First-principles data

We ran MEAM (force field) on Mn6Co5Ni intermetallic (space group Immm) (remark: without LO-TO splitting) and found that its highest Γ-point phonon frequency is 270 cm-1.